Computed values

| Crystal | Case | Method | Remark | Result |
|---|---|---|---|---|
| β-Si3N4(0001) surface with 6.0 NH2/nm² and 6.0 NH/nm² | reaction N-SiH2(NEt2)* + NH3 + NH3 → N-SiH2(NH2)* + HNEt2 + NH3 (co-reactant's ligand exchange; following N-H* + SiH2(NEt2)2 → N-SiH2(NEt2)* + HNEt2; the grafted Si is bonded to one NH of the surface), 1.50 nm² cell | r2SCAN+rVV10 | - | vacuum-aligned highest occupied eigenvalue of the initial slab -4.36 eV; pre-reaction slab LUMO (vs. vacuum) -0.57 eV; top of the slab's occupied states referenced to vacuum after the step once any gaseous product has left -4.47 eV; E_LUMO of the reacted slab vs. vacuum (any gas-phase product removed) -0.60 eV |
| (101) surface of α-cristobalite SiO2 with 4.9 Q³ silanols per nm² | reaction Ta-O-H* + TiCl4 → Ta-O-TiCl3* + HCl (next cycle's ligand exchange; following O-H* + TaCl5 → O-TaCl4* + HCl and then O-TaCl4* + H2O → O-TaCl3(OH)* + HCl and then O-TaCl3(OH)* + H2O → O-TaCl2(OH)2* + HCl and then O-TaCl2(OH)2* + H2O → O-TaCl(OH)3* + HCl and then O-TaCl(OH)3* + H2O → O-Ta(OH)4* + HCl; the grafted Ta is bonded to one O and one OH of the surface), 1.63 nm² cell | r2SCAN+rVV10 | - | top of the slab's occupied states referenced to vacuum after the step once any gaseous product has left -7.70 eV; E_LUMO of the reacted slab vs. vacuum (any gas-phase product removed) -4.11 eV; shift in the cell's dipole toward the vacuum after the step and purge of any gaseous product, referenced to the pre-step surface -0.25 e Å |
| clean AlN(10-10) | reaction N2H4(g) → NH2* + NH2* (dissociative adsorption; NH2 goes to the Al atom and NH2 to the N atom) at two top atoms that face each other across a trough (bare Al and bare N), 1.23 nm² cell | r2SCAN+rVV10 | its k-points omit Γ, so the gap may be too wide | vacuum-aligned highest occupied eigenvalue of the initial slab -5.83 eV; pre-reaction slab LUMO (vs. vacuum) -2.42 eV |
| hydrogen-terminated silicon (111) with one Si-H bond per top-layer atom | etch step (*Si)3SiI + I2(g) → (*Si)2SiI2 + *SiI (I2 breaking the Si-Si back bond), 1.15 nm² cell | r2SCAN+rVV10 | its k-points omit Γ, so the gap may be too wide | pre-reaction highest occupied energy level of the slab with respect to vacuum -5.22 eV; E_LUMO (slab, before reaction, vs. vacuum) -3.80 eV |
| hydroxylated monoclinic ZrO2(-111) with 2.3 terminal OH, 2.3 bridging OH and 2.3 H2O per nm² | etch step *Zr + *OH + HF(g) + H2O(g) → *Zr-F + H2O(g) + H2O(g) (HF turning OH into H2O, with H2O as the proton's relay), 1.33 nm² cell | r2SCAN+rVV10 | - | pre-reaction highest occupied energy level of the slab with respect to vacuum -6.65 eV; E_LUMO (slab, before reaction, vs. vacuum) -2.17 eV; position of the slab's highest occupied electronic level after the step and loss of any gaseous product (vacuum level set to zero) -6.63 eV; slab LUMO energy vs. vacuum after reaction, with any gas-phase product removed -2.20 eV |